Computed values

DFT-PBEsol predicts that Ti2Se (space group P63/mmc) (remark: without LO-TO splitting) has a highest phonon wavenumber at q = 0 (without LO–TO splitting) of 330 cm⁻¹.
DFT-r2SCAN predicts that Cs₂OsO₂F₄ (space group C2/m, No. 12) (+2.4% uniaxial strain along [001]) (remark: without LO-TO splitting) has a highest phonon wavenumber at q = 0 (without LO–TO splitting) of 947 cm⁻¹.
DFT-r2SCAN gives YNi2GeP (space group I4mm) (remark: without LO-TO splitting) a highest phonon wavenumber at q = 0 (without LO–TO splitting) of 329 cm⁻¹.
GFN1-xTB (tight binding) gives In₂Al₂NP₃ (space group Amm2, No. 38) (-3% biaxial strain in the (001) plane) (remark: without LO-TO splitting) a highest phonon wavenumber at q = 0 (without LO–TO splitting) of 413 cm⁻¹.
DFT (LDA) predicts that Sb4Se3 (space group R-3m) (at 3 GPa) (remark: without LO-TO splitting) has a highest phonon wavenumber at q = 0 (without LO–TO splitting) of 195 cm⁻¹.
DFT (LDA) gives Y₄Te₃S₄ (space group C2/m, No. 12) (remark: without LO-TO splitting) a highest phonon wavenumber at q = 0 (without LO–TO splitting) of 336 cm⁻¹.
DFT-PBEsol predicts that orthorhombic perovskite lanthanum yttriate (remark: without LO-TO splitting) has a highest phonon wavenumber at q = 0 (without LO–TO splitting) of 604 cm⁻¹.
PET-MAD-S 1.6 (machine-learned potential) gives hexagonal ZrO (space group P-62m) (+0.8% uniaxial strain along [1-100]) (remark: without LO-TO splitting) a highest phonon wavenumber at q = 0 (without LO–TO splitting) of 546 cm⁻¹.
DFT-PBEsol gives HfZrTi2Ni4Ge4 (space group Pm) (remark: without LO-TO splitting) a highest phonon wavenumber at q = 0 (without LO–TO splitting) of 294 cm⁻¹.
DFT-r2SCAN gives Ni3PdZn8 (space group Pm-3m) (remark: without LO-TO splitting) a highest phonon wavenumber at q = 0 (without LO–TO splitting) of 237 cm⁻¹.
DFT-r2SCAN gives Sr2Ga2Si2PN5 (space group P1) (remark: without LO-TO splitting) a highest phonon wavenumber at q = 0 (without LO–TO splitting) of 930 cm⁻¹.
DFT-HSE06 predicts that dicobalt nitride (space group Pnnm, No. 58) (+3.6% shear strain between [001] and [100]) (remark: without LO-TO splitting) has a highest phonon wavenumber at q = 0 (without LO–TO splitting) of 649 cm⁻¹.
DFT-r2SCAN predicts that BaZnBO₃F (space group P6̄, No. 174) (remark: without LO-TO splitting) has a highest phonon wavenumber at q = 0 (without LO–TO splitting) of 1252 cm⁻¹.
PET-OMat-S (machine-learned potential) predicts that lutecium (space group P6₃/mmc, No. 194) (+2% biaxial strain in the (11-20) plane) (remark: without LO-TO splitting) has a highest phonon wavenumber at q = 0 (without LO–TO splitting) of 106 cm⁻¹.
DFT-PBEsol gives TaPdCu (space group P-6m2) (remark: without LO-TO splitting) a highest phonon wavenumber at q = 0 (without LO–TO splitting) of 259 cm⁻¹.
SevenNet-0 (machine-learned potential) gives Sn₂Pb₃Si₃ (space group R3m, No. 160) (remark: without LO-TO splitting) a highest phonon wavenumber at q = 0 (without LO–TO splitting) of 475 cm⁻¹.